Relaxed structures from a DFT study of Ni on Zn's site in MgZn3Se4 (P-43m)

They can include metastable forms and reference structures, such as a clean host or a free molecule. Learned potentials proposed many of the starting structures, and made any amorphous part.

A periodic cell (Mg6NiSe24Zn17, net moment 2 μB), relaxed in r2SCAN:
48
Lattice="-5.7376 -5.7376 5.7376 -5.7376 5.7376 5.7376 -5.7376 0 -11.4751" pbc="T T T"
Se -7.214 -1.445 -9.993
Se -7.251 1.53 -7.181
Zn -8.56 -2.833 -5.775
Mg -5.736 0.042 -5.758
Mg -11.481 -5.699 -5.718
Mg -11.487 -0.031 -5.706
Zn -8.655 2.903 -5.702
Se -9.956 -4.219 -4.3
Se -7.181 -1.446 -4.282
Se -10.023 1.467 -4.262
Se -12.903 -1.525 -4.199
Ni -11.474 -3.003 -2.879
Zn -14.331 -0.021 -2.856
Zn -8.629 -0.032 -2.878
Zn -2.869 -0.009 -2.869
Zn -11.475 2.878 -2.87
Zn -5.737 2.861 -2.86
Se -7.183 -4.26 -1.47
Se -10.062 -1.53 -1.531
Se -4.265 -1.474 -1.467
Se -12.928 1.47 -1.475
Se -7.227 1.454 -1.481
Se -10.003 4.293 -1.481
Zn -8.618 -2.871 -0.027
Mg -11.469 -0.029 -0.027
Mg -5.747 -0.001 -0.009
Zn -8.614 2.866 -0.012
Se -10 -4.261 1.472
Se -12.937 -1.464 1.477
Se -7.217 -1.474 1.455
Se -10.005 1.452 1.451
Se -4.293 1.475 1.469
Se -7.213 4.261 1.469
Zn -5.74 -2.877 2.86
Zn -14.318 0.02 2.861
Zn -8.607 -0.008 2.869
Zn -2.891 0.025 2.878
Zn -11.462 2.868 2.85
Zn -5.751 2.867 2.886
Se -7.215 -4.26 4.268
Se -10.001 -1.472 4.285
Se -4.278 -1.461 4.262
Se -7.208 1.452 4.286
Se -4.299 4.292 4.283
Mg -11.471 0 5.749
Zn -8.601 2.867 5.746
Zn -8.599 -2.869 5.764
Se -9.991 1.459 7.216

A periodic cell (Mg6NiSe24Zn17, charge +2, net moment 2 μB), relaxed in r2SCAN:
48
Lattice="-5.7376 -5.7376 5.7376 -5.7376 5.7376 5.7376 -5.7376 0 -11.4751" pbc="T T T"
Se -7.182 1.538 -7.272
Se -10.019 4.281 -7.187
Zn -8.586 -2.835 -5.758
Mg -5.725 0.021 -5.756
Mg -11.49 -5.718 -5.717
Mg -11.459 -0.026 -5.737
Zn -8.63 2.902 -5.719
Se -7.199 -1.456 -4.287
Se -10.01 1.47 -4.281
Se -10.042 -4.192 -4.198
Se -12.908 -1.531 -4.196
Ni -11.478 -2.866 -2.862
Zn -8.59 0.008 -2.916
Zn -2.868 -0.003 -2.872
Zn -11.477 2.858 -2.867
Zn -5.748 2.863 -2.857
Zn -14.359 0.001 -2.824
Se -7.199 -4.249 -1.485
Se -10.047 -1.523 -1.541
Se -4.261 -1.47 -1.473
Se -12.946 1.469 -1.454
Se -7.236 1.459 -1.477
Se -10.013 4.263 -1.468
Zn -8.576 -2.906 0.023
Mg -11.496 -0.024 0.003
Mg -5.74 0.002 -0.01
Zn -8.603 2.857 0.016
Se -10.014 -4.257 1.475
Se -12.964 -1.464 1.486
Se -7.212 -1.471 1.462
Se -10.007 1.447 1.459
Se -4.28 1.484 1.48
Se -7.213 4.266 1.472
Zn -2.881 -0.013 2.815
Zn -11.451 2.883 2.844
Zn -5.728 -2.876 2.854
Zn -14.335 -0.012 2.92
Zn -8.607 -0.007 2.869
Zn -5.758 2.877 2.889
Se -7.2 -4.259 4.262
Se -10.003 -1.471 4.277
Se -4.255 -1.463 4.255
Se -7.207 1.445 4.28
Zn -8.638 -2.909 5.711
Mg -11.477 0.004 5.745
Zn -8.61 2.857 5.72
Se -9.978 1.456 7.213
Se -7.205 4.26 7.207

A periodic cell (Mg6NiSe24Zn17, charge +4), relaxed in r2SCAN:
48
Lattice="-5.7376 -5.7376 5.7376 -5.7376 5.7376 5.7376 -5.7376 0 -11.4751" pbc="T T T"
Se -7.206 -1.469 -10.002
Se -7.2 1.636 -7.344
Se -9.988 -1.452 -7.213
Zn -8.56 -2.788 -5.761
Mg -5.713 0.073 -5.765
Mg -11.519 -5.667 -5.687
Mg -11.472 -0.032 -5.721
Zn -8.678 2.949 -5.685
Se -7.188 -1.438 -4.274
Se -10.029 1.464 -4.268
Se -10.043 -4.107 -4.109
Se -12.939 -1.614 -4.109
Ni -11.489 -2.841 -2.852
Zn -8.566 0.048 -2.932
Zn -2.877 -0.005 -2.863
Zn -11.488 2.881 -2.854
Zn -14.4 0.043 -2.784
Zn -5.77 2.877 -2.827
Se -10.041 -1.61 -1.595
Se -7.197 -4.232 -1.494
Se -4.264 -1.462 -1.467
Se -7.263 1.476 -1.459
Se -10.028 4.273 -1.451
Se -12.948 1.469 -1.442
Mg -11.503 -0.028 0.011
Mg -5.746 0.009 -0.013
Zn -8.618 2.872 0.045
Zn -8.543 -2.949 0.073
Se -10.032 -4.233 1.507
Se -12.984 -1.453 1.504
Se -7.217 -1.462 1.468
Se -10.005 1.435 1.462
Se -4.294 1.507 1.504
Se -7.222 4.277 1.484
Zn -5.715 -2.863 2.844
Zn -2.9 -0.018 2.782
Zn -11.435 2.88 2.842
Zn -8.611 -0.007 2.875
Zn -5.792 2.879 2.91
Zn -14.342 -0.011 2.967
Se -7.195 -4.236 4.246
Se -10.011 -1.457 4.282
Se -7.214 1.432 4.292
Se -4.311 4.297 4.296
Zn -8.682 -2.949 5.674
Zn -8.605 2.867 5.705
Mg -11.484 0.012 5.767
Se -9.964 1.474 7.212

A periodic cell (Mg6NiSe24Zn17, charge +4, net moment 4 μB), relaxed in r2SCAN:
48
Lattice="-5.7376 -5.7376 5.7376 -5.7376 5.7376 5.7376 -5.7376 0 -11.4751" pbc="T T T"
Se -7.192 -1.449 -9.994
Se -7.202 1.611 -7.282
Se -9.973 -1.444 -7.227
Zn -8.555 -2.827 -5.783
Mg -5.711 0.063 -5.778
Mg -11.501 -5.669 -5.701
Mg -11.463 -0.044 -5.716
Zn -8.661 2.912 -5.698
Se -7.165 -1.454 -4.299
Se -10.01 1.46 -4.268
Se -10.019 -4.129 -4.193
Se -12.928 -1.592 -4.187
Ni -11.475 -2.87 -2.866
Zn -8.586 -0.026 -2.941
Zn -2.865 -0.005 -2.872
Zn -11.474 2.868 -2.87
Zn -14.364 -0.03 -2.801
Zn -5.752 2.859 -2.848
Se -7.156 -4.249 -1.485
Se -10.037 -1.578 -1.539
Se -4.248 -1.486 -1.472
Se -7.257 1.449 -1.488
Se -12.943 1.46 -1.469
Se -10.024 4.287 -1.48
Zn -8.565 -2.923 -0.002
Mg -11.496 -0.046 -0.017
Mg -5.752 -0.013 -0.03
Zn -8.632 2.872 -0.03
Se -9.992 1.426 1.437
Se -10.004 -4.245 1.486
Se -12.979 -1.456 1.499
Se -7.228 -1.49 1.472
Se -4.323 1.485 1.488
Se -7.24 4.245 1.479
Zn -5.704 -2.868 2.84
Zn -2.877 0.009 2.798
Zn -11.414 2.857 2.828
Zn -14.334 0.006 2.933
Zn -8.605 -0.009 2.876
Zn -5.793 2.862 2.903
Se -7.216 -4.235 4.241
Se -10.004 -1.486 4.277
Se -7.227 1.435 4.302
Se -4.319 4.29 4.304
Zn -8.647 -2.927 5.727
Mg -11.468 -0.012 5.768
Zn -8.576 2.878 5.761
Se -9.957 1.452 7.228

A periodic cell (Mg6NiSe24Zn17, charge -2), relaxed in r2SCAN with forces of up to 0.16 eV/Å left:
48
Lattice="-5.7376 -5.7376 5.7376 -5.7376 5.7376 5.7376 -5.7376 0 -11.4751" pbc="T T T"
Se -7.194 -1.458 -10.003
Zn -8.565 0.014 -8.514
Se -7.114 1.533 -7.308
Se -10.005 -1.492 -7.175
Mg -5.781 0.036 -5.795
Zn -8.56 2.763 -5.805
Mg -11.416 -5.708 -5.699
Zn -8.636 -2.959 -5.687
Mg -11.499 -0.056 -5.678
Se -7.2 -1.467 -4.289
Se -9.992 1.443 -4.266
Se -10.075 -4.209 -4.193
Se -12.862 -1.553 -4.195
Ni -11.464 -2.882 -2.89
Zn -2.861 0.004 -2.878
Zn -11.467 2.836 -2.876
Zn -8.645 -0.067 -2.817
Se -10.084 -1.553 -1.56
Se -7.216 -4.277 -1.485
Se -15.733 -1.473 -1.466
Se -4.27 -1.472 -1.473
Se -12.942 1.446 -1.484
Se -7.189 1.471 -1.48
Se -10.001 4.283 -1.487
Zn -8.645 -2.802 -0.067
Mg -11.438 -0.054 -0.071
Mg -5.73 0.012 0.009
Zn -8.61 2.871 -0.027
Se -9.991 -4.279 1.438
Se -12.932 -1.497 1.417
Se -10.011 1.463 1.448
Se -7.199 -1.468 1.47
Se -4.242 1.455 1.471
Se -7.192 4.261 1.459
Zn -11.468 -2.872 2.83
Zn -14.361 0.017 2.763
Zn -11.494 2.861 2.849
Zn -5.736 -2.872 2.891
Zn -8.602 0.009 2.864
Zn -5.701 2.855 2.871
Se -7.207 -4.283 4.283
Se -10.006 -1.469 4.255
Se -7.188 1.462 4.276
Mg -11.472 0.013 5.717
Zn -8.589 2.873 5.746
Zn -8.556 -2.809 5.786
Se -10.011 1.474 7.201
Zn -8.554 -0.063 8.542

A periodic cell (Mg6NiSe24Zn17, charge -1, net moment 1 μB), relaxed in r2SCAN:
48
Lattice="-5.7376 -5.7376 5.7376 -5.7376 5.7376 5.7376 -5.7376 0 -11.4751" pbc="T T T"
Se -7.206 -1.442 -9.994
Zn -8.583 0.062 -8.563
Se -9.984 -1.458 -7.204
Se -7.198 1.549 -7.216
Mg -5.763 0.053 -5.773
Mg -11.454 -5.686 -5.703
Zn -8.585 -2.906 -5.748
Mg -11.499 -0.055 -5.701
Zn -8.631 2.829 -5.73
Se -10.015 -4.192 -4.265
Se -12.939 -1.538 -4.252
Se -7.183 -1.463 -4.288
Se -10.025 1.438 -4.249
Ni -11.475 -2.878 -2.873
Zn -2.87 -0.006 -2.868
Zn -11.475 2.864 -2.87
Zn -5.759 2.867 -2.895
Zn -8.632 -0.07 -2.843
Se -7.195 -4.261 -1.466
Se -10.018 -1.537 -1.479
Se -4.266 -1.476 -1.46
Se -12.926 1.441 -1.488
Se -7.216 1.461 -1.481
Se -10.01 4.296 -1.482
Zn -8.601 -2.836 -0.005
Mg -11.456 -0.053 -0.032
Mg -5.745 0.006 0
Zn -8.621 2.87 -0.026
Se -9.997 -4.268 1.468
Se -12.97 -1.46 1.467
Se -7.186 -1.467 1.49
Se -10.008 1.458 1.452
Se -4.283 1.476 1.464
Se -7.213 4.26 1.463
Zn -14.368 0.062 2.823
Zn -5.719 -2.871 2.895
Zn -8.609 -0.002 2.87
Zn -11.475 2.864 2.853
Zn -5.739 2.863 2.883
Se -7.219 -4.267 4.27
Se -10.032 -1.466 4.25
Se -7.207 1.457 4.287
Se -4.295 4.274 4.288
Zn -8.614 -2.834 5.742
Mg -11.474 0.007 5.741
Zn -8.595 2.869 5.762
Se -10 1.461 7.219
Zn -8.583 -0.064 8.584

A periodic cell (Mg6NiSe24Zn17, charge +3, net moment 1 μB), relaxed in r2SCAN with forces of up to 0.10 eV/Å left:
48
Lattice="-5.7376 -5.7376 5.7376 -5.7376 5.7376 5.7376 -5.7376 0 -11.4751" pbc="T T T"
Se -7.182 1.587 -7.296
Se -9.967 -1.469 -7.231
Se -10.036 4.284 -7.172
Zn -8.557 -2.83 -5.775
Mg -5.705 0.039 -5.774
Mg -11.455 -0.056 -5.744
Zn -8.656 2.906 -5.708
Se -7.177 -1.453 -4.306
Se -10.02 1.447 -4.281
Se -12.932 4.265 -4.263
Se -10.032 -4.153 -4.185
Se -12.912 -1.587 -4.175
Ni -11.475 -2.869 -2.869
Zn -8.564 0.005 -2.943
Zn -2.865 -0.004 -2.874
Zn -11.475 2.854 -2.871
Zn -5.752 2.865 -2.854
Zn -14.376 -0.004 -2.804
Se -10.042 -1.58 -1.565
Se -7.179 -4.247 -1.484
Se -4.248 -1.474 -1.477
Se -12.931 1.45 -1.459
Se -7.251 1.454 -1.485
Se -10.015 4.267 -1.485
Zn -8.553 -2.939 0.049
Mg -11.493 -0.055 0
Mg -5.744 -0.006 -0.025
Zn -8.608 2.858 0.017
Se -10.01 1.433 1.445
Se -10.023 -4.255 1.481
Se -12.982 -1.472 1.486
Se -7.213 -1.476 1.46
Se -4.293 1.484 1.475
Se -7.22 4.258 1.473
Zn -5.712 -2.872 2.838
Zn -2.894 -0.014 2.782
Zn -11.436 2.882 2.836
Zn -14.313 -0.007 2.939
Zn -8.605 -0.006 2.865
Zn -5.767 2.877 2.896
Se -7.185 -4.252 4.246
Se -10 -1.476 4.271
Se -7.199 1.431 4.285
Zn -8.66 -2.948 5.674
Zn -8.601 2.855 5.711
Mg -5.763 -5.696 5.763
Mg -11.47 -0.004 5.755
Se -9.955 1.451 7.216

A periodic cell (Mg6NiSe24Zn17, charge +3, net moment 5 μB), relaxed in r2SCAN:
48
Lattice="-5.7376 -5.7376 5.7376 -5.7376 5.7376 5.7376 -5.7376 0 -11.4751" pbc="T T T"
Se -7.181 1.543 -7.265
Zn -8.582 -2.842 -5.756
Mg -5.716 0.02 -5.765
Mg -11.494 -5.708 -5.707
Mg -11.458 -0.011 -5.719
Zn -8.632 2.892 -5.726
Se -7.188 -1.451 -4.28
Se -9.999 1.477 -4.273
Se -10.031 -4.185 -4.203
Se -12.905 -1.526 -4.202
Ni -11.479 -2.876 -2.869
Zn -8.607 -0.008 -2.913
Zn -2.864 -0.007 -2.87
Zn -11.473 2.869 -2.872
Zn -5.743 2.86 -2.856
Zn -14.345 -0.01 -2.832
Se -7.192 -4.26 -1.476
Se -10.051 -1.526 -1.533
Se -4.258 -1.484 -1.475
Se -12.956 1.476 -1.468
Se -7.232 1.453 -1.475
Se -10.006 4.264 -1.472
Zn -8.608 -2.89 -0.027
Mg -11.498 -0.018 -0.022
Mg -5.737 -0.01 -0.012
Zn -8.616 2.862 -0.018
Se -10.004 -4.252 1.479
Se -12.957 -1.463 1.484
Se -7.234 -1.485 1.464
Se -1.472 -1.47 1.473
Se -10.005 1.447 1.455
Se -4.283 1.481 1.483
Se -7.227 4.248 1.483
Zn -2.871 -0.012 2.839
Zn -11.46 2.858 2.848
Zn -5.726 -2.873 2.854
Zn -14.342 -0.012 2.897
Zn -8.604 -0.005 2.87
Zn -5.749 2.863 2.885
Se -7.221 -4.245 4.261
Se -9.997 -1.478 4.279
Se -4.262 -1.456 4.259
Se -7.219 1.455 4.279
Zn -8.607 -2.882 5.753
Mg -11.478 -0.011 5.751
Zn -8.591 2.864 5.753
Se -9.988 1.459 7.218
Se -10.029 -1.445 10.024

A periodic cell (Mg12NiSe48Zn35, net moment 2 μB), relaxed in r2SCAN:
96
Lattice="5.7376 11.4751 5.7376 5.7376 5.7376 -11.4751 -5.7376 11.4751 -5.7376" pbc="T T T"
Zn 2.862 11.48 -14.337
Zn 0.001 14.368 -14.339
Se 1.47 15.782 -12.952
Se 4.265 12.938 -12.921
Se 4.249 24.419 -12.939
Mg -0.002 11.488 -11.471
Zn 2.863 14.365 -11.483
Mg -0.013 17.247 -11.487
Mg 5.742 17.225 -11.468
Zn 2.846 20.099 -11.498
Mg 5.736 22.964 -11.472
Zn 2.888 8.629 -11.442
Mg 5.738 11.456 -11.446
Se 1.491 12.943 -10.014
Se 7.206 12.954 -10.004
Se -1.468 15.76 -10.011
Se 4.266 15.758 -10.007
Se 1.466 18.695 -10.01
Se 7.209 18.696 -10.001
Se 4.255 21.492 -10.017
Se 7.203 24.435 -10
Se 4.322 9.965 -9.934
Zn 2.856 5.761 -8.594
Ni 5.745 8.482 -8.625
Zn -0.012 8.621 -8.601
Zn -2.878 11.488 -8.606
Zn 2.881 11.458 -8.605
Zn 8.583 11.458 -8.6
Zn 0.019 14.355 -8.63
Zn 5.732 14.352 -8.609
Zn 2.865 17.223 -8.611
Zn 8.605 17.219 -8.6
Zn 5.734 20.098 -8.606
Zn 2.864 22.96 -8.61
Se 7.144 9.957 -7.268
Se 4.239 7.27 -7.193
Se 1.455 10.022 -7.196
Se 4.27 12.948 -7.21
Se -1.456 12.966 -7.231
Se 1.474 15.752 -7.209
Se 7.201 15.753 -7.206
Se 4.265 18.694 -7.208
Se 10.005 18.698 -7.198
Se 1.467 21.492 -7.207
Se 7.212 21.488 -7.19
Se 4.27 24.432 -7.21
Mg 5.737 11.457 -5.761
Zn -2.828 14.387 -5.768
Zn 2.869 2.88 -5.74
Mg -0.004 5.751 -5.736
Zn -2.876 8.621 -5.737
Zn 2.846 8.64 -5.706
Mg -0.008 11.5 -5.737
Zn 2.873 14.345 -5.743
Zn 8.607 14.365 -5.732
Mg 0.012 17.231 -5.74
Mg 5.733 17.223 -5.738
Zn 2.865 20.091 -5.739
Se 1.452 7.225 -4.259
Se -1.464 10.012 -4.267
Se 4.266 10.025 -4.255
Se 7.204 12.942 -4.288
Se -4.216 12.991 -4.296
Se 1.469 12.959 -4.266
Se -1.453 15.768 -4.268
Se 4.266 15.752 -4.269
Se 10.008 15.776 -4.26
Se 1.468 18.701 -4.263
Se 7.196 18.696 -4.265
Se 4.259 21.495 -4.266
Zn -0.003 2.883 -2.867
Zn 2.867 5.756 -2.876
Zn 5.735 8.614 -2.868
Zn -2.841 11.5 -2.875
Zn 2.868 11.491 -2.862
Zn 5.736 14.34 -2.88
Zn 0.007 14.363 -2.867
Zn 2.867 17.223 -2.871
Zn -0.013 20.089 -2.863
Zn -0.011 8.612 -2.849
Se 1.475 4.286 -1.478
Se 4.27 7.216 -1.468
Se 1.468 10.02 -1.468
Se -1.457 12.962 -1.463
Se 4.269 12.958 -1.461
Se 7.199 15.749 -1.472
Se 1.471 15.762 -1.466
Se 4.262 18.695 -1.466
Se 1.46 21.493 -1.467
Mg 0.013 0.032 0.012
Zn 2.863 8.613 -0.002
Mg 5.737 11.484 0.005
Zn 2.866 14.359 0.001
Se 4.262 10.015 1.47
Se 7.203 12.963 1.468
Se 4.264 15.758 1.471

A periodic cell (Mg12NiSe48Zn35, charge -1, net moment 1 μB), relaxed in r2SCAN:
96
Lattice="5.7376 11.4751 5.7376 5.7376 5.7376 -11.4751 -5.7376 11.4751 -5.7376" pbc="T T T"
Zn 2.859 11.48 -14.333
Zn 0.006 14.378 -14.333
Zn 2.844 22.896 -14.291
Se 4.268 12.94 -12.929
Se 1.472 15.78 -12.947
Se 4.266 24.426 -12.933
Zn 2.883 8.65 -11.456
Mg 0.003 11.484 -11.477
Zn 2.854 14.355 -11.491
Mg 5.735 17.214 -11.475
Mg -0.024 17.27 -11.512
Zn 2.857 20.11 -11.49
Mg 5.735 22.963 -11.463
Mg 5.761 5.795 -11.44
Mg 5.709 11.431 -11.438
Se 4.285 9.95 -9.984
Se 1.48 12.945 -10.014
Se 7.207 12.921 -9.997
Se 4.273 15.734 -10.007
Se -1.461 15.765 -10.02
Se 1.477 18.681 -10.006
Se 4.275 21.488 -9.998
Se 7.207 24.437 -10
Zn 2.901 5.818 -8.554
Zn 0.009 8.61 -8.604
Ni 5.745 8.602 -8.618
Zn 2.902 11.426 -8.645
Zn -2.871 11.476 -8.607
Zn 0.006 14.346 -8.637
Zn 5.738 14.321 -8.605
Zn 2.868 17.206 -8.616
Zn 8.609 17.209 -8.599
Zn 5.731 20.087 -8.607
Zn 2.872 22.958 -8.612
Se 4.283 7.293 -7.206
Se 7.188 9.94 -7.22
Se 1.464 10.016 -7.204
Se -1.453 12.949 -7.231
Se 4.274 12.922 -7.207
Se 1.474 15.736 -7.211
Se 7.206 15.738 -7.203
Se 4.273 18.672 -7.205
Se 9.999 18.688 -7.206
Se 1.472 21.485 -7.207
Se 7.191 21.486 -7.214
Se 4.271 24.432 -7.207
Mg 5.771 11.431 -5.766
Zn 2.871 2.883 -5.74
Mg 0.003 5.744 -5.736
Zn -2.87 8.624 -5.737
Zn 2.863 8.591 -5.741
Mg -0.006 11.48 -5.744
Zn -2.87 14.324 -5.742
Zn 2.88 14.326 -5.748
Zn 8.629 14.371 -5.713
Mg 0.003 17.208 -5.737
Mg 5.746 17.21 -5.727
Zn 2.873 20.078 -5.743
Se 1.449 7.213 -4.251
Se -1.472 10.018 -4.267
Se 4.264 10.012 -4.266
Se 1.469 12.942 -4.266
Se 7.207 12.947 -4.278
Se -4.267 13.013 -4.266
Se -1.464 15.749 -4.271
Se 4.268 15.738 -4.266
Se 1.467 18.689 -4.268
Se 7.204 18.693 -4.273
Se 4.269 21.484 -4.274
Se 10.011 15.785 -4.247
Zn -0.004 2.877 -2.861
Zn 2.858 5.738 -2.874
Zn -0.022 8.608 -2.861
Zn 5.739 8.605 -2.881
Zn -2.894 11.534 -2.914
Zn 2.867 11.468 -2.864
Zn -0.008 14.347 -2.871
Zn 5.752 14.343 -2.865
Zn 2.866 17.214 -2.868
Zn -0.006 20.086 -2.856
Se 1.469 4.276 -1.47
Se 4.273 7.205 -1.472
Se 1.466 10 -1.461
Se -1.461 12.948 -1.464
Se 4.269 12.947 -1.463
Se 1.464 15.754 -1.464
Se 7.212 15.758 -1.471
Se 4.265 18.686 -1.467
Se 1.459 21.5 -1.462
Zn 2.857 8.585 0.009
Mg 5.739 11.474 0.004
Zn 2.866 14.352 0.002
Se 4.265 10.002 1.466
Se 1.469 12.944 1.469
Se 7.205 12.952 1.467
Se 4.263 15.755 1.471

A periodic cell (Mg12NiSe48Zn35, charge +1, net moment 3 μB), relaxed in r2SCAN:
96
Lattice="5.7376 11.4751 5.7376 5.7376 5.7376 -11.4751 -5.7376 11.4751 -5.7376" pbc="T T T"
Se 1.447 18.745 -15.693
Zn 2.88 17.209 -14.305
Se 4.275 12.934 -12.933
Se 1.46 15.741 -12.944
Se 4.256 24.41 -12.943
Mg 5.722 5.751 -11.471
Mg -0.002 11.471 -11.469
Zn 2.874 14.349 -11.472
Mg 0.014 17.216 -11.469
Zn 2.87 20.059 -11.463
Se 1.482 12.934 -10.001
Se -1.469 15.749 -10.01
Se 4.267 15.753 -10.009
Se 1.462 18.687 -9.998
Se 4.26 21.48 -10.016
Se 7.204 24.415 -10.005
Se 4.318 9.943 -9.934
Ni 5.743 8.581 -8.594
Zn 2.871 11.492 -8.571
Zn 0.002 14.346 -8.601
Zn 5.736 14.366 -8.607
Zn 2.871 17.212 -8.605
Zn 8.598 17.211 -8.612
Zn -0.002 20.08 -8.586
Zn 5.733 20.075 -8.607
Zn 2.861 22.942 -8.61
Zn 5.729 25.805 -8.607
Se 7.169 9.953 -7.27
Se 4.294 7.266 -7.245
Se 1.461 10.013 -7.208
Se -1.488 12.952 -7.197
Se 4.28 12.958 -7.203
Se 1.47 15.745 -7.207
Se 7.205 15.755 -7.203
Se 4.263 18.687 -7.206
Se 1.468 21.483 -7.203
Se 7.216 21.483 -7.197
Se 4.266 24.407 -7.207
Zn 2.859 8.658 -5.716
Mg -0.006 11.489 -5.729
Mg 5.723 11.473 -5.742
Zn 8.594 14.348 -5.747
Zn -2.855 14.399 -5.748
Zn 2.868 14.351 -5.735
Mg 0.01 17.221 -5.739
Mg 5.731 17.219 -5.742
Zn 2.86 20.078 -5.736
Zn 8.598 20.059 -5.74
Zn 2.872 25.813 -5.742
Se 1.474 7.219 -4.28
Se -1.485 10.016 -4.27
Se 4.278 10.014 -4.254
Se 1.474 12.948 -4.27
Se 7.205 12.933 -4.285
Se -1.456 15.75 -4.261
Se 4.271 15.749 -4.271
Se 10.007 15.745 -4.271
Se 1.464 18.686 -4.26
Se 7.197 18.691 -4.262
Se 4.256 21.486 -4.266
Zn 2.874 5.751 -2.872
Zn -0.004 8.618 -2.865
Zn 2.87 11.491 -2.861
Zn 0.018 14.346 -2.865
Zn 5.739 14.342 -2.885
Zn 2.862 17.21 -2.873
Zn 8.596 17.21 -2.896
Zn -0.012 20.087 -2.874
Zn 5.712 20.085 -2.864
Zn 2.854 22.952 -2.872
Se 1.464 4.279 -1.478
Se 4.266 7.205 -1.46
Se 1.47 10.015 -1.475
Se -1.461 12.953 -1.464
Se 4.282 12.951 -1.47
Se 1.473 15.745 -1.469
Se 7.218 15.751 -1.476
Se 4.261 18.68 -1.467
Se 1.455 21.492 -1.459
Mg 0.018 5.741 0.012
Zn 2.871 8.62 -0.01
Mg 0.008 11.478 0.006
Mg 5.737 11.474 0
Zn 2.87 14.341 -0.009
Mg 0.003 17.209 -0.001
Mg 5.738 17.214 -0.006
Zn 2.858 20.078 -0.005
Se 1.468 7.225 1.469
Se 4.264 10.012 1.47
Se 7.203 12.949 1.463
Se 1.47 12.952 1.467
Se 4.269 15.747 1.459
Zn 2.876 5.756 2.835
Zn 5.733 14.348 2.853
Zn 2.873 17.208 2.865
Se 4.27 12.949 4.264

A periodic cell (Mg6NiSe24Zn17, net moment 2 μB), relaxed in HSE06:
48
Lattice="-5.7376 -5.7376 5.7376 -5.7376 5.7376 5.7376 -5.7376 0 -11.4751" pbc="T T T"
Se -7.204 -1.438 -10.003
Se -7.252 1.509 -7.175
Zn -8.564 -2.842 -5.779
Mg -11.474 -5.707 -5.727
Mg -11.489 -0.028 -5.709
Mg -5.744 0.034 -5.748
Zn -8.649 2.894 -5.699
Se -9.956 -4.239 -4.307
Se -7.187 -1.455 -4.285
Se -10.03 1.462 -4.26
Se -12.903 -1.518 -4.211
Ni -11.474 -2.995 -2.876
Zn -14.331 -0.025 -2.86
Zn -8.626 -0.029 -2.876
Zn -2.869 -0.002 -2.868
Zn -11.475 2.886 -2.87
Zn -5.739 2.86 -2.862
Se -7.191 -4.262 -1.465
Se -10.057 -1.518 -1.522
Se -4.27 -1.467 -1.464
Se -12.922 1.462 -1.479
Se -7.222 1.454 -1.474
Se -10.012 4.301 -1.47
Zn -8.62 -2.86 -0.022
Mg -11.468 -0.027 -0.024
Mg -5.745 0 -0.005
Zn -8.614 2.872 -0.011
Se -10.01 1.452 1.448
Se -10.004 -4.265 1.464
Se -12.936 -1.461 1.472
Se -7.21 -1.469 1.456
Se -4.287 1.475 1.465
Se -7.208 4.269 1.465
Zn -5.738 -2.874 2.863
Zn -14.324 0.015 2.865
Zn -8.608 -0.005 2.869
Zn -2.886 0.019 2.875
Zn -11.463 2.867 2.853
Zn -5.751 2.866 2.883
Se -7.209 -4.262 4.274
Se -10.009 -1.468 4.282
Se -4.279 -1.457 4.269
Se -7.206 1.452 4.291
Se -4.293 4.282 4.285
Mg -11.472 0.001 5.745
Zn -8.601 2.874 5.747
Zn -8.599 -2.86 5.759
Se -9.995 1.457 7.213

A periodic cell (Mg6NiSe24Zn17, charge -1, net moment 1 μB), relaxed in HSE06:
48
Lattice="-5.7376 -5.7376 5.7376 -5.7376 5.7376 5.7376 -5.7376 0 -11.4751" pbc="T T T"
Se -7.202 -1.442 -9.998
Zn -8.588 0.048 -8.561
Se -9.994 -1.463 -7.194
Se -7.206 1.519 -7.206
Mg -5.765 0.045 -5.771
Mg -11.452 -5.693 -5.703
Zn -8.59 -2.906 -5.74
Mg -11.498 -0.048 -5.703
Zn -8.625 2.83 -5.738
Se -10.007 -4.22 -4.272
Se -7.184 -1.459 -4.288
Se -10.023 1.441 -4.254
Ni -11.475 -2.874 -2.872
Zn -2.87 0.001 -2.868
Zn -11.475 2.867 -2.87
Zn -5.757 2.868 -2.893
Zn -8.632 -0.062 -2.842
Se -7.196 -4.271 -1.462
Se -10.008 -1.517 -1.462
Se -4.27 -1.47 -1.46
Se -12.929 1.443 -1.484
Se -7.209 1.459 -1.477
Se -10.013 4.298 -1.476
Zn -8.601 -2.839 -0.002
Mg -11.457 -0.047 -0.032
Mg -5.743 0.004 0
Zn -8.619 2.874 -0.024
Se -10.016 1.462 1.449
Se -10.006 -4.272 1.462
Se -12.959 -1.466 1.456
Se -7.186 -1.461 1.488
Se -4.283 1.466 1.462
Se -7.209 4.267 1.462
Zn -14.363 0.047 2.822
Zn -5.721 -2.869 2.893
Zn -8.608 0.008 2.869
Zn -11.479 2.868 2.857
Zn -5.735 2.867 2.88
Se -7.21 -4.271 4.276
Se -10.031 -1.46 4.252
Se -7.2 1.461 4.289
Se -4.295 4.279 4.289
Zn -8.615 -2.839 5.739
Mg -11.475 0.004 5.741
Zn -8.597 2.874 5.76
Se -7.209 -1.519 7.202
Se -10.006 1.46 7.215
Zn -8.583 -0.06 8.581
